Simulation summary

1. clean (0001) surface of ruthenium, reaction Hf(MeCp)2Me(OMe) → Hf(MeCp)2(OMe)* + Me* (Hf(MeCp)2Me(OMe) = methoxo(methyl)bis(methylcyclopentadienyl)hafnium) at a full inhibitor layer of (dimethylamino)trimethylsilane (bound by SiMe3(NMe2) → SiC5H14N* + ½ H2; 1.9 per nm²), 1.57 nm² cell, gas at 10 Pa: transition-state theory on r2SCAN+rVV10 (remark: not checked against measurements; a product has no bond to the surface, and might desorb; from a constrained structure, not a true saddle; the inhibitors move aside, over an unknown barrier; the product can fall back, so it assumes a further step that takes 1 s; the top may be a constrained point on the way into the layer; with estimated vibrations) log10 of the net rate per site in s⁻¹ at 150 °C, for this reaction in the absence of competing ones -17.8, log10 of the net rate per site in s⁻¹ at 250 °C, for this reaction in the absence of competing ones -17.8, log10 of the net rate per site in s⁻¹ at 350 °C, for this reaction in the absence of competing ones -17.8
2. amorphous Si3N4, surface groups: 4.3 NH2/nm² + 4.3 NH/nm², reaction [C2H2N3]* + HfCl4 → Cl* + [C2H2N3]HfCl3 at a full inhibitor layer of 1,2,4-triazole (bound by triazole + NH2* → C2H2N3* + NH3; 3.4 per nm²), less one molecule per cell,, 1.16 nm² cell, gas at 10 Pa: transition-state theory on optB88-vdW//r2SCAN+rVV10 (remark: not checked against measurements; from a constrained structure, not a true saddle; its edge-sharing tetrahedra may be unusually reactive; one patch of a glass that a learned potential made; the slab has a lower form; with estimated vibrations) log10 of the net rate per site in s⁻¹ at 150 °C, for this reaction in the absence of competing ones -14.1, log10 of the net rate per site in s⁻¹ at 250 °C, for this reaction in the absence of competing ones -8.9, log10 of the net rate per site in s⁻¹ at 350 °C, for this reaction in the absence of competing ones -5.4
3. clean (110) surface of tungsten, reaction [C5H14NSi]* + SiH(NMe2)3 → NMe2* + [C5H14NSi]SiH(NMe2)2* (SiH(NMe2)3 = tris(dimethylamino)silane) at a full inhibitor layer of (dimethylamino)trimethylsilane (bound by SiMe3(NMe2) → SiC5H14N* + ½ H2; 2.0 per nm²), 1.48 nm² cell, gas at 10 Pa: transition-state theory on optB88-vdW//r2SCAN+rVV10 (remark: not checked against measurements; from a constrained structure, not a true saddle; the final products' energy is unknown; with estimated vibrations) log10 of the net rate per site in s⁻¹ at 150 °C, for this reaction in the absence of competing ones -44.4, log10 of the net rate per site in s⁻¹ at 250 °C, for this reaction in the absence of competing ones -36.7, log10 of the net rate per site in s⁻¹ at 350 °C, for this reaction in the absence of competing ones -31.4
4. a-SiO2 (4.1 OH/nm²), reaction APTES → C9H22NO3Si* + H* (by N-H scission, opening one of the surface's Si-O bonds; APTES = (3-aminopropyl)triethoxysilane), 1.45 nm² cell, gas at 10 Pa: transition-state theory on HSE06-D3(BJ)//r2SCAN+rVV10 (remark: r2SCAN+rVV10 missed its lab check on sticking probabilities; a lower path may exist; one patch of a glass that a learned potential made; the product can fall back, so it assumes a further step that takes 1 s; the slab has a lower form; with estimated vibrations) log10 of the net rate per site in s⁻¹ at 150 °C, for this reaction in the absence of competing ones -4.7, log10 of the net rate per site in s⁻¹ at 250 °C, for this reaction in the absence of competing ones -4.8, log10 of the net rate per site in s⁻¹ at 350 °C, for this reaction in the absence of competing ones -6.8, log10 of the net rate per site in s⁻¹ at 450 °C, for this reaction in the absence of competing ones -8.3
5. bare TiN(100), reaction Hf(NMe2)4 → C8H23HfN4* + H* (by C-H scission, on the surface's metal atoms; Hf(NMe2)4 = tetrakis(dimethylamido)hafnium) at a full inhibitor layer of pyridine (bound by pyridine → C5H4N* + ½ H2; 4.5 per nm²), less one molecule per cell,, 1.78 nm² cell, gas at 10 Pa: transition-state theory on optB88-vdW//r2SCAN+rVV10 (remark: not checked against measurements; a higher saddle may lie on the way; assumes that the H is carried off; its electronic state is in doubt; with estimated vibrations) log10 of the net rate per site in s⁻¹ at 150 °C, for this reaction in the absence of competing ones -24.7, log10 of the net rate per site in s⁻¹ at 250 °C, for this reaction in the absence of competing ones -21.4, log10 of the net rate per site in s⁻¹ at 350 °C, for this reaction in the absence of competing ones -19.2
6. clean (111) surface of copper, reaction AlMe3 → AlMe2* + Me* (AlMe3 = trimethylaluminium) at a full inhibitor layer of butanethiol (bound by BuSH → C4H9S* + ½ H2; 6.1 per nm²), less one molecule per cell,, 1.48 nm² cell, gas at 10 Pa: transition-state theory on r2SCAN+rVV10 (remark: not checked against measurements; from a constrained structure, not a true saddle; the product can fall back, so it assumes a further step that takes 1 s; the top may be a constrained point on the way into the layer; with estimated vibrations) log10 of the net rate per site in s⁻¹ at 150 °C, for this reaction in the absence of competing ones -10.6, log10 of the net rate per site in s⁻¹ at 250 °C, for this reaction in the absence of competing ones -11.0, log10 of the net rate per site in s⁻¹ at 350 °C, for this reaction in the absence of competing ones -11.2
7. a-HfO2 (6.7 OH/nm²), reaction O-H* + Si(nPr)(OMe)3 → O-Si(nPr)(OMe)2* + MeOH (Si(nPr)(OMe)3 = trimethoxy(propyl)silane), 1.19 nm² cell, gas at 10 Pa: transition-state theory on HSE06-D3(BJ)//r2SCAN+rVV10 (remark: r2SCAN+rVV10 missed its lab check on sticking probabilities; one patch of a glass that a learned potential made; other bonds change too) log10 of the net rate per site in s⁻¹ at 150 °C, for this reaction in the absence of competing ones 2.3, log10 of the net rate per site in s⁻¹ at 250 °C, for this reaction in the absence of competing ones 2.0, log10 of the net rate per site in s⁻¹ at 350 °C, for this reaction in the absence of competing ones 0.8, log10 of the net rate per site in s⁻¹ at 450 °C, for this reaction in the absence of competing ones -0.1
8. bare Co(0001), reaction C6H6N* + H2 → aniline + H* at a full inhibitor layer of aniline (bound by aniline → C6H6N* + ½ H2; 2.0 per nm²), 1.47 nm² cell, gas at 10 Pa: transition-state theory on rev-vdW-DF2//r2SCAN+rVV10 (remark: r2SCAN+rVV10 missed its lab check on layers' densities and losses; the loss may only thin the layer) log10 of the net rate per site in s⁻¹ at 150 °C, for this reaction in the absence of competing ones -1.8, log10 of the net rate per site in s⁻¹ at 250 °C, for this reaction in the absence of competing ones -1.0, log10 of the net rate per site in s⁻¹ at 350 °C, for this reaction in the absence of competing ones -0.4, log10 of the net rate per site in s⁻¹ at 450 °C, for this reaction in the absence of competing ones 0.0
9. a-Al2O3 (7.2 OH/nm²), reaction O-H* + AlMe2(OiPr) → O-AlMe(OiPr)* + CH4 (AlMe2(OiPr) = isopropoxodimethylaluminium), 1.11 nm² cell, gas at 10 Pa: transition-state theory on HSE06-D3(BJ)//r2SCAN+rVV10 (remark: r2SCAN+rVV10 missed its lab check on sticking probabilities; includes a surface proton's move; one patch of a glass that a learned potential made; the slab has a lower form; with estimated vibrations) log10 of the net rate per site in s⁻¹ at 150 °C, for this reaction in the absence of competing ones 4.1, log10 of the net rate per site in s⁻¹ at 250 °C, for this reaction in the absence of competing ones 4.3, log10 of the net rate per site in s⁻¹ at 350 °C, for this reaction in the absence of competing ones 4.3, log10 of the net rate per site in s⁻¹ at 450 °C, for this reaction in the absence of competing ones 4.3
10. clean (111) surface of platinum, reaction Mo(MeCp)(CO)2(NO) → Mo(MeCp)(CO)(NO)* + CO* (Mo(MeCp)(CO)2(NO) = dicarbonyl(methylcyclopentadienyl)(nitrosyl)molybdenum), 1.07 nm² cell, gas at 10 Pa: transition-state theory on rev-vdW-DF2//r2SCAN+rVV10 (remark: this method missed its lab check on sticking probabilities; a lower path may exist; its electronic state is in doubt; with estimated vibrations) log10 of the net rate per site in s⁻¹ at 150 °C, for this reaction in the absence of competing ones 4.2, log10 of the net rate per site in s⁻¹ at 250 °C, for this reaction in the absence of competing ones 4.2, log10 of the net rate per site in s⁻¹ at 350 °C, for this reaction in the absence of competing ones 4.1, log10 of the net rate per site in s⁻¹ at 450 °C, for this reaction in the absence of competing ones 4.1
11. hydroxylated monoclinic ZrO2(-111), with 4.5 bridging OH per nm², reaction O-H* + HfCp(OMe)3 → O-Hf(C5H5)(OMe)2* + MeOH (HfCp(OMe)3 = (cyclopentadienyl)trimethoxohafnium), 1.33 nm² cell, gas at 10 Pa: transition-state theory on rev-vdW-DF2//r2SCAN+rVV10 (remark: this method missed its lab check on sticking probabilities; a lower path may exist; includes a rearrangement of the surface; with estimated vibrations) log10 of the net rate per site in s⁻¹ at 150 °C, for this reaction in the absence of competing ones 0.3, log10 of the net rate per site in s⁻¹ at 250 °C, for this reaction in the absence of competing ones 2.4, log10 of the net rate per site in s⁻¹ at 350 °C, for this reaction in the absence of competing ones 3.7, log10 of the net rate per site in s⁻¹ at 450 °C, for this reaction in the absence of competing ones 4.0
12. a-TiO2 (4.1 OH/nm²), reaction [C4H9S]* + Ru(tmm)(CO)3 → [C4H9S]Ru(tmm)(CO)2* + CO (Ru(tmm)(CO)3 = tricarbonyl(trimethylenemethane)ruthenium) at a full inhibitor layer of butanethiol (bound by BuSH + OH* → C4H9S* + H2O; 2.7 per nm²), less one molecule per cell,, 1.46 nm² cell, gas at 10 Pa: transition-state theory on rev-vdW-DF2//r2SCAN+rVV10 (remark: not checked against measurements; from a constrained structure, not a true saddle; one patch of a glass that a learned potential made; with estimated vibrations) log10 of the net rate per site in s⁻¹ at 150 °C, for this reaction in the absence of competing ones -5.8, log10 of the net rate per site in s⁻¹ at 250 °C, for this reaction in the absence of competing ones -4.8, log10 of the net rate per site in s⁻¹ at 350 °C, for this reaction in the absence of competing ones -4.1
13. clean (110) surface of molybdenum, reaction CF3COOH → C2OF3* + O* + H* (in which further bonds part too), 1.12 nm² cell, gas at 10 Pa: transition-state theory on optB88-vdW//r2SCAN+rVV10 (remark: r2SCAN+rVV10 missed its lab check on sticking probabilities; other bonds change too) log10 of the net rate per site in s⁻¹ at 150 °C, for this reaction in the absence of competing ones 4.4, log10 of the net rate per site in s⁻¹ at 250 °C, for this reaction in the absence of competing ones 4.3, log10 of the net rate per site in s⁻¹ at 350 °C, for this reaction in the absence of competing ones 4.3, log10 of the net rate per site in s⁻¹ at 450 °C, for this reaction in the absence of competing ones 4.3
14. bare TiC(100), reaction SiMe3(NMe2) → SiMe3* + NMe2* (SiMe3(NMe2) = (dimethylamino)trimethylsilane), 1.21 nm² cell, gas at 10 Pa: transition-state theory on r2SCAN+rVV10 (remark: this method missed its lab check on sticking probabilities; the product can fall back, so it assumes a further step that takes 1 s) log10 of the net rate per site in s⁻¹ at 150 °C, for this reaction in the absence of competing ones -9.1, log10 of the net rate per site in s⁻¹ at 250 °C, for this reaction in the absence of competing ones -8.2, log10 of the net rate per site in s⁻¹ at 350 °C, for this reaction in the absence of competing ones -7.9, log10 of the net rate per site in s⁻¹ at 450 °C, for this reaction in the absence of competing ones -8.9
15. hydroxylated wurtzite ZnO(0001), with 5.6 bridging OH per nm², reaction OH* + aniline → NHPh* + H2O, 1.08 nm² cell, gas at 10 Pa: transition-state theory on HSE06-D3(BJ)//r2SCAN+rVV10 (remark: r2SCAN+rVV10 missed its lab check on sticking probabilities; includes a rearrangement of the surface; no saddle was found; the polar slab has an unscreened field) log10 of the net rate per site in s⁻¹ at 150 °C, for this reaction in the absence of competing ones 2.6, log10 of the net rate per site in s⁻¹ at 250 °C, for this reaction in the absence of competing ones 4.3, log10 of the net rate per site in s⁻¹ at 350 °C, for this reaction in the absence of competing ones 4.3, log10 of the net rate per site in s⁻¹ at 450 °C, for this reaction in the absence of competing ones 4.3